DFT results

1. underdense amorphous InGaZnO$_{4}$ of density 4.75 g/cm³, O atom (bonded to 2 In and 1 Zn at 1.93 to 2.27 Å), defect-free, melt-quenched sample 1: HSE06 on r2SCAN geometries (remark: such values missed their lab check; a learned potential made the glass) ¹⁷O NMR quadrupolar coupling parameter C_Q -5.29 MHz
2. a-In-Ga-O (cation ratio In:Ga = 3:1), O atom (bonded to 3 In and 1 Ga; 3.84 Å from the defect) at interstitial H (charge -1; as a hydroxyl; nearest metals In at 2.7 Å, In at 2.7 Å, In at 2.7 Å, In at 2.8 Å and In at 2.9 Å): r2SCAN meta-GGA (remark: such values missed their lab check; a learned potential made the glass; it may ionize in a larger cell; metals trap two of the electrons, and in HSE06 such forms are almost never as stable as charge +1) ¹⁷O NMR quadrupolar coupling parameter C_Q -2.23 MHz, quadrupolar asymmetry parameter η$_{Q}$ 0.08
3. amorphous oxide with a metal composition of In:Ga:Zn = 3:1:1, O atom (bonded to 2 In and 2 Ga; 3.24 Å from the defect) at interstitial H (charge -1; as a hydroxyl; nearest metals Zn at 2.3 Å, Zn at 2.5 Å, In at 2.5 Å, In at 2.8 Å and Ga at 3.0 Å): r2SCAN meta-GGA (remark: such values missed their lab check; a learned potential made the glass; metals trap two of the electrons, and in HSE06 such forms are almost never as stable as charge +1; includes a lasting rearrangement of the glass) ¹⁷O NMR quadrupolar coupling parameter C_Q -1.63 MHz, quadrupolar asymmetry parameter η$_{Q}$ 0.83
4. amorphous oxide with a metal composition of In:Ga:Zn = 3:1:2, O atom (bonded to 2 In and 1 Zn; 3.77 Å from the defect) at interstitial H (charge -1; as H on metal; nearest metals Zn at 1.7 Å, Ga at 1.8 Å, In at 2.6 Å, Ga at 3.2 Å and Zn at 3.2 Å): HSE06 on r2SCAN geometries (remark: such values missed their lab check; a learned potential made the glass; usually not the lowest form at this charge) ¹⁷O NMR quadrupolar coupling parameter C_Q 4.40 MHz
5. amorphous oxide with a metal composition of In:Ga:Zn = 2:1:1, O atom (bonded to 2 In, 1 Ga and 1 Zn; 2.93 Å from the defect) at an O vacancy holding two H (charge +2; as one H on metal and a hydroxyl; the missing O was bonded to 4 In; nearest metals In at 2.0 Å, In at 2.3 Å, In at 2.4 Å, In at 2.7 Å and In at 3.6 Å): LAK on r2SCAN geometries (remark: such values missed their lab check; a learned potential made the glass) ¹⁷O NMR quadrupolar coupling parameter C_Q -2.37 MHz